crystal & system & functional & remark & E$_{rem}$, lowest value among the sites found, any ligands sourced from the surface [eV] \\
\hline
Ge(111), with one H on each top Ge atom, after replacing 4.8 H per nm² by F & removal of one surface atom as GeF4(g), 1.25 nm² cell & r²SCAN+rVV10 & not checked against measurements; an upper bound & 4.58 \\
initially clean In$_{0.5}$Ga$_{0.5}$As(110) after adsorption of 16.5 Cl atoms per nm² & removal of one surface atom as In(g), cell area 1.46 nm² & r²SCAN+rVV10 & not checked against measurements; a rebuilt layer, which a real surface needn't reach; an upper bound; the alloy is an ordered stand-in & 4.52 \\
initially clean InP(110) after adsorption of 12.2 O atoms per nm² & removal of one surface atom as InO(g), cell area 1.47 nm² & RPBE//r²SCAN+rVV10 & not checked against measurements; a rebuilt layer, which a real surface needn't reach; an upper bound & 4.25 \\
fluorinated anatase TiO2(001), with 4.7 terminal F per nm², after replacing 4.7 O per nm² by 2 F each & removal of one surface atom as TiF4(g), 1.28 nm² cell & RPBE//r²SCAN+rVV10 & not checked against measurements; a rebuilt layer, which a real surface needn't reach; an upper bound & 0.94 \\
initially bare Ru(10-10), after adsorbing 17.4 F per nm² & removal of one surface atom as RuF4(g), 0.92 nm² cell & RPBE//r²SCAN+rVV10 & not checked against measurements; a rebuilt layer, which a real surface needn't reach; an upper bound; its electronic state is in doubt; r2SCAN+rVV10's magnetism here may be an artefact & -0.21 \\
initially unpassivated silver (111) surface with oxygen adsorbed to an areal density of 1.2 atoms/nm² & removal of one surface atom as AgO(g), cell area 0.86 nm² & r²SCAN+rVV10 & not checked against measurements; an upper bound & 5.10 \\
(0001) surface of AlN with an F : top-Al ratio of 3 : 4, loaded with 4.0 HF/nm² & removal of one surface atom as AlF3(g), cell area 1.00 nm² & HSE06//r²SCAN+rVV10 & not checked against measurements; a rebuilt layer, which a real surface needn't reach; an upper bound; the polar slab has an unscreened field & 3.15 \\
initially bare tetragonal SrTiO3(001), TiO2-ended, after adsorbing 5.0 HCl per nm² & removal of one surface atom as TiCl4(g), 1.21 nm² cell & RPBE//r²SCAN+rVV10 & not checked against measurements; a rebuilt layer, which a real surface needn't reach; an upper bound & 2.37 \\